1. Sr3Al2SnO9 in #164, neutral oxygen interstitial, 45 atoms per supercell, pure elements as reference: GGA-PBEsol defect formation energy 1.75 eV
2. Cu3AsSe4 in #31, (110) facet, 10.1-Å-thick slab: HSE06 hybrid DFT density of states N(E) averaged over approximately EF ± 0.2 eV 0.368 states/eV per atom
3. CoAuSn4, (10-10) slab, ~8 Å thick ({211} of the parent cubic lattice), outermost Sn replaced by Bi: optB86b-vdW (remark: doubtful: a label or description may not fit the structure that was computed) work function φ 4.37 eV
4. Sc2FeAg in P4/mmm, (110) surface, 4.4 Å film: r2SCAN meta-GGA (remark: doubtful) density of states N(E) averaged over approximately EF ± 0.2 eV 1.397 states/eV per atom
5. HfVGe in P4/nmm, (001) surface, 7.2 Å film: r2SCAN meta-GGA mean nearest-neighbour distance 2.616 Å, height difference between the highest and lowest nuclei in the film 4.833 Å, shortest interatomic distance 2.588 Å
6. Cu2GeTe3 in Cm, Ir substituting for Ge, 1 in 5: TASK density of states N(E) averaged over approximately EF ± 0.4 eV 0.237 states/eV per atom
7. ordered TaPtSi0.5Ge0.5 in #31: HSE06 hybrid DFT density of states N(E) averaged over approximately EF ± 0.4 eV 0.404 states/eV per atom, energy relative to the composition-weighted average of TaPtSi and TaPtGe in their Pnma forms 2.815 meV/atom
8. ScRu2Bi in #225, (110) facet, 6.8-Å-thick slab: mBEEF (remark: doubtful: it includes the strain energy of another functional's geometry) specific surface energy 1.64 J/m2
9. HfCr2 in Fd-3m, neutral Hf vacancy, 24-atom cell: revTPSS density of states N(E) averaged over approximately EF ± 0.4 eV 1.065 states/eV per atom
10. stannite-type Cu2HgSnTe4, lead replacing copper, doped with 10% lead: r2SCAN meta-GGA unit-cell parameter a 6.334 Å, length of lattice vector c 12.50 Å, doped-site bond distance d_avg, averaged over the 4 nearest neighbours 3.109 Å, per-atom volume change ΔV/V0 3.564 %
11. rubidium hexafluororuthenate(V) (RbRuF6) in #166, (11-20) facet, 11.7-Å-thick slab: GGA-PBEsol maximum local spin moment 1.721 μB
12. RhPd2 in I4/mmm, Hf substituting for Rh, 1 in 9: GGA-PBEsol substitution energy E_sub -3.88 eV